## amorphous oxide of In and Zn in the atomic ratio 1:5, Zn atom (bonded to 5 O; 2.34 Å from the defect) at interstitial H (charge -1; as a hydroxyl; nearest metals Zn at 2.3 Å, Zn at 2.3 Å, Zn at 2.6 Å, Zn at 2.7 Å and Zn at 2.9 Å)
r2SCAN results
remark: such values missed their lab check; a learned potential made the glass; it may ionize in a larger cell; metals trap two of the electrons, and in HSE06 such forms are almost never as stable as charge +1
⁶⁷Zn quadrupole coupling C_Q (eQV_zz/h): 19.0 MHz
quadrupolar asymmetry: 0.56

## amorphous SiO2 with 1.4 free OH per nm², ligand transfer O* + NbF5 → O-NbF4* + F*, which hands F to a top Si atom (originally bonded to 4 O), 1.45 nm² cell
RPBE//r2SCAN+rVV10 results
remark: not checked against measurements; a lower path may exist; one patch of a glass that a learned potential made; the site is in a strained three-membered ring; the surface is metastable, as it has a lower form
barrier height measured from the adsorbed state: 0.94 eV
ETS relative to the separated reactants: 1.35 eV
barrier height for the reverse reaction: 1.39 eV
Ea,overall (largest rise from any state to a later one): 1.35 eV

## a-Al2O3 with a surface OH coverage of 7.2 per nm², reaction O-H* + SiCl4 → O-SiCl3* + HCl, cell footprint 1.11 nm²
r2SCAN+rVV10 results
remark: one patch of a glass that a learned potential made; other bonds change too; the slab has a lower form
r(Si–O) for the bond formed, product structure: 1.56 Å

## dissociative electron attachment to gas-phase InCl2(NiPr2) yielding InCl(NiPr2)⁻ + Cl
PBE0-D3(BJ)//ωB97X-D3(BJ) results
remark: not checked against measurements
0 K thermochemical threshold energy: 1.30 eV

## amorphous Ga2O3, O atom (neighbours Ga at 1.89 Å (which has 4 O), Ga at 2.05 Å (5 O); H at 1.005 Å; 1.01 Å from the defect) at interstitial H (charge 0; as a hydroxyl; nearest metals Ga at 2.1 Å, Ga at 2.4 Å, Ga at 2.6 Å, Ga at 2.9 Å and Ga at 3.4 Å)
LAK on r2SCAN geometries results
remark: not checked against measurements; a learned potential made the glass; this form is never the stable one in HSE06
isotropic hyperfine interaction constant of the ¹⁷O nucleus: -97.0 MHz
smallest-magnitude principal component of the oxygen-17 hyperfine interaction: -81.0 MHz
¹⁷O hyperfine principal value (intermediate in magnitude): -82.0 MHz
principal ¹⁷O hyperfine coupling constant of largest magnitude: -128 MHz

## acac overlayer on the (0001) face of ruthenium, 1.02 nm² cell, acac: acetylacetonate
rev-vdW-DF2 results
remark: not checked against measurements
mean energy of formation per adspecies at a surface density of 1.0 nm⁻², relative to CH4(g), H2O(g) and H2(g): 3.55 eV
mean energy of formation per adspecies at a surface density of 2.0 nm⁻², relative to CH4(g), H2O(g) and H2(g): 3.58 eV
mean energy of formation per adspecies at a surface density of 2.9 nm⁻², relative to CH4(g), H2O(g) and H2(g): 3.94 eV
mean energy of formation per adspecies at a surface density of 3.9 nm⁻², relative to CH4(g), H2O(g) and H2(g): 4.34 eV
mean energy of formation per adspecies at a surface density of 4.9 nm⁻², relative to CH4(g), H2O(g) and H2(g): 4.72 eV

## clean silver (111) surface, ordered monolayer of the thiol C18H38S (R-SH → RS* + ½ H2, R = octadecyl), coverage 5.56 molecules nm⁻², 2 per surface cell
rev-vdW-DF2 results
remark: without the metal adatoms that real thiolates bind
number of gauche torsions along the tails, Ng: 0 per cell
average number of molecule–surface bonds: 2.5 per molecule
average S(molecule)–Ag(surface) bond distance: 2.55 Å

## InGaZnO4 [P2/m], N on O's site next to N on O's site, Ga and Zn ordered in rows, charge +3, spin 1/2, on the O site with 2 Ga and 2 Zn at a mean 1.99 Å and the O site with 1 Ga and 3 In at a mean 2.15 Å, about Cs symmetry, nucleus: In with 6 O at 2.10 to 2.40 Å and 1 N at 2.35 Å, 2.35 Å from the atom with the most spin
HSE06 results
remark: the isotropic part lacks core polarization
A_iso(¹¹⁵In): 114 MHz
axial hyperfine parameter b for indium-115 (with A∥ = a + 2b): 18.9 MHz